Computed values

B2GP-PLYP-D3(BJ)//ωB97X-D3(BJ) run on reaction Te(CF₃)Cl(g) + e⁻ → TeCl⁻(g) + CF₃(g) (remark: not checked against measurements) finished: thermodynamic threshold (T = 0 K) = -0.28 eV